compound	symmetry	case	method	result
Mn$_{2}$IrPtAlSi	P2$_{1}$/m	-	LDA	twist of the spin spiral, by the generalised Bloch theorem 0 ° per nm
antifluorite Li$_{2}$Se	-	start: r²SCAN	G0W0 from r2SCAN	least direct gap by G0W0 from r2SCAN 5.46 eV; excess of the least direct gap over the band gap by G0W0 from r2SCAN 0.51 eV